Simulation summary

With HSE06, we obtain for Fe on Zr's site in monoclinic ZrO2 in P21/c (remark: this method missed its lab check on levels) an emission FWHM at 300 K for hole capture in charge state -2 of 0.65 eV.
Calculations on the point defect Fe_Si in 3C-SiC in #216 with HSE06 (remark: this method missed its lab check on levels) yield a full width at half maximum of the emission band at 300 K for electron capture at charge 0 of 0.38 eV.
Calculations on the point defect W_Al in Al7BN8 in #8 (ordered alloy, Wyckoff position 4b, coordinated by 4 N at an average distance of 1.90 Å) with DD-RSH-CAM yield an emission FWHM at 300 K for hole capture in charge state +1 of 0.75 eV.
Calculations on the point defect Hf_Y in rhombohedral YOF with DD-RSH-CAM (remark: a charge may not be stable; this method missed its lab check on levels) yield an emission FWHM at 300 K for hole capture in charge state 0 of 0.74 eV.
With HSE06, we obtain for Nb on Ga's site in alpha-Ga2O3 in R-3c an emission FWHM at 300 K for hole capture in charge state +1 of 0.73 eV.
With DD-RSH-CAM, we obtain for the point defect Ti_i in monoclinic HfO2 (remark: a lower state may be missing; this method missed its lab check on levels) a full width at half maximum of the emission band at 300 K for electron capture at charge +4 of 0.80 eV.
With HSE06, we obtain for the point defect B_Li in ferroelectric NbLiO3 in #161 an emission FWHM at 300 K for hole capture in charge state +1 of 0.69 eV.
Calculations on the point defect Cu_Ti in rhombohedral TiBaO3 with DD-RSH-CAM (remark: this method missed its lab check on levels) yield a full width at half maximum of the emission band at 300 K for electron capture at charge -1 of 0.79 eV.
With HSE06, we obtain for interstitial Co in ScAl7N8 in Cm (an ordered alloy) (remark: a lower state may be missing; this method missed its lab check on levels) a full width at half maximum of the emission band at 300 K for electron capture at charge +2 of 0.64 eV.
Calculations on the point defect Al_i in FeSi-type RuSi with HSE06 (remark: an unsure finite-size correction; a lower state may be missing; a less sure level; this method missed its lab check on levels) yield a full width at half maximum of the emission band at 300 K for electron capture at charge +3 of 0.15 eV.
With DD-RSH-CAM, we obtain for the point defect Ti_i in B-Ta2O5 in #15 (remark: a lower state may be missing; this method missed its lab check on levels) an emission FWHM at 300 K for hole capture in charge state +3 of 0.77 eV.
Calculations on the point defect Ge_Zr in ordered Hf0.5Zr0.5O2 in #65 with HSE06 (remark: a charge may not be stable) yield a full width at half maximum of the emission band at 300 K for electron capture at charge +1 of 0.75 eV.
With HSE06, we obtain for the point defect Si_Al in AlSb (remark: a charge may not be stable; this method missed its lab check on levels) an emission FWHM at 300 K for hole capture in charge state 0 of 0.22 eV.
Calculations on the point defect Ta_i in 3R-MoS2 with HSE06 (remark: a lower state may be missing; a less sure level; this method missed its lab check on levels) yield a full width at half maximum of the emission band at 300 K for electron capture at charge +3 of 0.17 eV.
With HSE06, we obtain for Ti on Al's site in In3AlAs4 in P-43m (an ordered alloy) (remark: this method missed its lab check on levels) a full width at half maximum of the emission band at 300 K for electron capture at charge +1 of 0.22 eV.
With HSE06, we obtain for W on Al's site in InAl7N8 in Cm (an ordered alloy, on the 4b site with 4 N neighbours at a mean 1.90 Å) a full width at half maximum of the emission band at 300 K for electron capture at charge +2 of 0.66 eV.
Calculations on Mn at the Y position in monoclinic Al3YN4 in Cm (atomically ordered alloy) with HSE06 (remark: this method missed its lab check on levels) yield an emission FWHM at 300 K for hole capture in charge state -1 of 0.60 eV.
Calculations on the point defect Y_Ca in fluorite CaF2 with DD-RSH-CAM (remark: a lower state may be missing; this method missed its lab check on levels) yield an emission FWHM at 300 K for hole capture in charge state 0 of 0.83 eV.
Calculations on Hf on Mg's site in rutile MgF2 in P42/mnm with HSE06 yield an emission FWHM at 300 K for hole capture in charge state +1 of 0.82 eV.
Calculations on the point defect Ge_Al in CuAu-ordered Ga0.5Al0.5As (atomically ordered alloy) with DD-RSH-CAM (remark: a lower state may be missing; a charge may not be stable; this method missed its lab check on levels) yield an emission FWHM at 300 K for hole capture in charge state 0 of 0.25 eV.
With HSE06, we obtain for the point defect Fe_Ti in anatase TiO2 in #141 (remark: a charge may not be stable; this method missed its lab check on levels) a full width at half maximum of the emission band at 300 K for electron capture at charge 0 of 0.75 eV.
Calculations on Au on Sn's site in rutile SnO2 in P42/mnm with HSE06 (remark: a lower state may be missing) yield an emission FWHM at 300 K for hole capture in charge state 0 of 0.68 eV.
Calculations on the point defect Cl_Se in 2H-MoSe2 with HSE06 (remark: not converged with the cell's size; this method missed its lab check on levels) yield an emission FWHM at 300 K for hole capture in charge state 0 of 0.22 eV.